Calculated properties

hexagonal BaRh3Ge2 (P6/mmm, no. 191) was studied in HSE06 hybrid DFT (remark: doubtful), where its near-Fermi-level density of states (DOS, window half-width ≈ 0.4 eV) equals 0.282 states/eV per atom.
D03 Fe3Ge was studied in PBEsol+DMFT, where its largest lasting magnetic moment of any d shell in the paramagnetic regime equals 2.347 μB and its largest instantaneous d-shell magnetic moment equals 2.605 μB.
Mo substituting for Sc in 2H-ScCuO2 (P63/mmc) (1 in 8) was studied in optB88-vdW (remark: doubtful: it includes the strain energy of another functional's geometry), where its energy of substitution equals 5.9 eV.
cubic TaRuCoZn(110) (F-43m, no. 216) (8.5 Å thick) was studied in r2SCAN+rVV10, where its near-Fermi-level density of states (DOS, window half-width ≈ 0.2 eV) equals 0.613 states/eV per atom.
Substitutional cerium on the yttrium site in tetragonal yttrium vanadate (YVO4) (I41/amd, no. 141) (sublattice concentration 1/6) was studied in DFT (PBEsol), where its total spin magnetic moment of the cell equals 0.921 μB and its maximum local spin moment equals 0.623 μB.
Within HSE06 hybrid DFT, cubic EuHg(110) (Pm-3m, no. 221) (8.1 Å thick) is found to have a calculated electronic band gap of 0.0 eV.
As substituting for S (next to 2 Cd and 2 Zn) in CdZn3S2Se2 (Amm2) (25% As) was studied in mBJ, where its calculated largest E_g near the Fermi energy equals 1.449 eV and its calculated HOMO-LUMO gap equals 0.000 eV.
Within r2SCAN+D3(BJ), a neutral O vacancy (site 6 of 8) in CdSn6ZnO8 (Pm) (32-atom cell) is found to have a near-Fermi-level density of states (DOS, window half-width ≈ 0.4 eV) of 0.109 states/eV per atom.
Within r2SCAN meta-GGA, Rh2ZnIn2 (P4/mbm) is found to have a lattice constant a of 6.532 Å, a length of lattice vector c of 4.032 Å, a ρ_calc of 9.670 g/cm^3, an average nearest-neighbor distance ⟨d_NN⟩ of 2.570 Å and a closest atom–atom distance of 2.494 Å.
tetragonal Zr2MoGe2 (P4/mbm, no. 127) was studied in HSE06 hybrid DFT, where its near-Fermi-level density of states (DOS, window half-width ≈ 0.2 eV) equals 0.246 states/eV per atom.
Within DFT (PBEsol), the (0001) surface of MgNi6Ga8 (R-3) (9.6 Å film) is found to have a surface formation energy of 1.6 J/m2.
A neutral palladium monovacancy in monoclinic PdAgS4 (P2/c, no. 13) (24-atom simulation cell) was studied in r2SCAN meta-GGA (remark: doubtful: the cell's symmetry or starting geometry may have kept it from a lower structure), where its mean radial displacement of the defect's first coordination shell (positive outward) equals -0.062 Å and its maximum displacement of a host atom from its unrelaxed position equals 0.524 Å.
A neutral barium monovacancy (next to 6 As and 6 Au) in trigonal Ba3Au2Zn2As4 (P-3m1, no. 164) (33-atom simulation cell) was studied in HSE06 hybrid DFT, where its calculated HOMO-LUMO gap equals 0.000 eV.
hexagonal La2PdAgGe2 (P-6m2, no. 187) was studied in DFT (PBEsol) (remark: without LO-TO splitting), where its highest phonon wavenumber at q = 0 (without LO–TO splitting) equals 211 cm⁻¹.
Within r2SCAN meta-GGA, orthorhombic CaMn2NP(100) (Cmcm, no. 63) (7.1 Å thick) (remark: doubtful) is found to have a spin polarisation near the Fermi level of 0.61 %.
Within HSE06 hybrid DFT, a neutral carbon monovacancy in hexagonal TiMnGaC (P-6m2, no. 187) (32-atom simulation cell) is found to have a near-Fermi-level density of states (DOS, window half-width ≈ 0.4 eV) of 0.377 states/eV per atom, a spin polarisation near the Fermi level of 24.83 %, a total spin magnetic moment of the cell of 25.21 μB and a maximum local spin moment of 3.448 μB.
Se substituting for Cl in CsICl6 (R-3m) (1 in 24) was studied in DFT-LDA (remark: doubtful), where its total spin magnetic moment of the cell equals 0.000 μB and its maximum local spin moment equals 0.000 μB.
Within DFT-LDA, a neutral rhodium monovacancy in orthorhombic TaRhNi2 (Amm2, no. 38) (32-atom simulation cell) is found to have a near-Fermi-level density of states (DOS, window half-width ≈ 0.4 eV) of 0.512 states/eV per atom.
Within MACE-MPA-0 (machine-learned potential), cubic Ca3Cu4Ga4 (I-43m, no. 217) is found to have a volume per atom of 20 A^3/atom.
monoclinic Na2HgF4 (C2/m, no. 12) was studied in DFT (PBEsol), where its shear modulus (VRH average) equals 14.75 GPa, its VRH Young's modulus equals 39.85 GPa, its VRH Poisson's ratio equals 0.351, its polycrystalline longitudinal elastic wave velocity v_l equals 3.550 km/s and its v_t (polycrystal) equals 1.701 km/s.
Within r2SCAN+D3(BJ)-ATM+SOC, a neutral Ga-on-Pt antisite in ScPt2Zn2Ga2 (R-3m) (28-atom cell) is found to have a near-Fermi-level density of states (DOS, window half-width ≈ 0.4 eV) of 0.362 states/eV per atom.
Within r2SCAN+D3(BJ), 1T-SiTe2 (P-3m1) is found to have a lattice constant a of 3.780 Å and a length of lattice vector c of 6.739 Å.
Within r2SCAN meta-GGA, a neutral yttrium monovacancy (7-fold site) in monoclinic Y4Ir4Ga (C2/m, no. 12) (27-site supercell, all Δμ = 0 relative to the elemental phases) is found to have a defect formation energy of 3.9 eV.
TaNb7C4 (Cm) (close pair) was studied in r2SCAN meta-GGA (remark: doubtful: the cells may differ in a second way, such as a distortion that only some of them made, so their differences needn't come from the stated change), where its binding energy E_b of the defect pair (negative for attraction) equals -0.074 eV.